* ordered Sn₀.₂₅Ge₀.₂₅Si₀.₅O₂ in No. 5: PBEsol (remark: doubtful: it includes the strain energy of another functional's geometry) ΔH_mix relative to GeSiO₄ (F222) and SnSiO₄ (F222) -2.587 meV per atom